Computed values

DFT-PBEsol gives the (11-20) surface of Cu3Sn in P63/mmc (5.5 Å film) a surface formation energy of 1.07 J/m².
optPBE-vdW gives the Mn6CN2(11-20) surface in P-31m (film thickness 9.4 Å) (remark: doubtful: it includes the strain energy of another functional's geometry) a surface formation energy of 2.40 J/m².
DFT-HSE06 predicts that the (101) surface of ScCuOS in P4/nmm (9.9 Å film) (remark: doubtful: it includes the strain energy of another functional's geometry) has a surface formation energy of 0.28 J/m².
PET-OMAD-S (machine-learned potential) gives the Ag2Cu3(001) surface in I4/mmm (film thickness 8.7 Å) a surface formation energy of 1.11 J/m².
PET-MAD-S 1.6 (machine-learned potential) predicts that the In3GaP2Sb2(11-20) surface in R3m (film thickness 8.6 Å) has a surface formation energy of 0.53 J/m².
HISS predicts that the Sc3RuAl3Sn2(10-10) surface in P-62m (film thickness 6.0 Å) (remark: doubtful: it includes the strain energy of another functional's geometry) has a surface formation energy of 1.29 J/m².
DFT-HSE06 predicts that the GaAl3N2P2(11-20) surface in P3m1 (film thickness 8.7 Å) (remark: doubtful: it includes the strain energy of another functional's geometry) has a surface formation energy of 0.39 J/m².
DFT-r2SCAN predicts that the CaRu2GeAs(100) surface in I4mm (film thickness 4.2 Å) has a surface formation energy of 1.67 J/m².
DFT-r2SCAN gives the Mg2Sc3Ni2(110) surface in Cmmm (film thickness 7.2 Å) a surface formation energy of 1.41 J/m².
DFT-r2SCAN gives the W3Mo(100) surface in P4/nmm (film thickness 4.7 Å) a surface formation energy of 4.19 J/m².
DFT-HSE06 predicts that the (11-20) surface of CoCu2 in P-6m2 (3.7 Å film) (remark: doubtful: it includes the strain energy of another functional's geometry) has a surface formation energy of 1.55 J/m².
r²SCAN+SOC gives the Ca2BiF(001) surface in P2_1/c (film thickness 10.3 Å) (remark: doubtful: it includes the strain energy of another functional's geometry) a surface formation energy of 0.38 J/m².
mBEEF predicts that the (11-20) surface of KTlCl2 in R3m (8.7 Å film) (remark: doubtful: it includes the strain energy of another functional's geometry) has a surface formation energy of 0.21 J/m².
DFT (LDA) predicts that the Ti2Mo(001) surface in I4/mmm (film thickness 4.7 Å) (remark: doubtful: it includes the strain energy of another functional's geometry) has a surface formation energy of 1.70 J/m².
DFT (LDA) gives the HfNb2Mo(110) surface in P4/mmm (film thickness 9.1 Å) (remark: doubtful: it includes the strain energy of another functional's geometry) a surface formation energy of 2.28 J/m².
DFT-r2SCAN gives the KNaPH(11-20) surface in P3m1 (film thickness 14.9 Å) a surface formation energy of 0.30 J/m².
DFT (LDA) predicts that a (001)-oriented surface of InSb (indium antimonide) in P4_2/mnm (film thickness 11.6 Å) (remark: doubtful: it includes the strain energy of another functional's geometry) has a surface formation energy of 0.45 J/m².
MEAM (force field) predicts that the Pt3Al2(0001) surface in P6_3/mmc (film thickness 6.5 Å) has a surface formation energy of 1.37 J/m².
DFT-r2SCAN gives the LaRhGe(110) surface in I4_1md (film thickness 6.1 Å) a surface formation energy of 1.00 J/m².
WC predicts that the Sr2NiCu3Si2(11-20) surface in P3m1 (film thickness 6.1 Å) (remark: doubtful: it includes the strain energy of another functional's geometry) has a surface formation energy of 1.41 J/m².
DFT-HSE06 predicts that the VMo6(10-11) surface in R-3m (film thickness 11.2 Å) (remark: doubtful: it includes the strain energy of another functional's geometry) has a surface formation energy of 3.47 J/m².
vdW-DF-cx predicts that the Mg3Sc3CuGe2(10-10) surface in P-62m (film thickness 18.1 Å) (remark: doubtful: it includes the strain energy of another functional's geometry) has a surface formation energy of 1.44 J/m².
DFT-HSE06 predicts that the (11-20) surface of CaZnOS in P63mc (7.5 Å film) has a surface formation energy of 0.74 J/m².
DFT (LDA) gives the (110) surface of LuNiAl2 in Cmcm (11.1 Å film) (remark: doubtful: it includes the strain energy of another functional's geometry) a surface formation energy of 2.00 J/m².